DFT results

Pb2SnHgSe4 in P2/m was studied in LDA (remark: doubtful: it includes the strain energy of another functional's geometry), where its heat of formation equals -0.37 eV atom⁻¹.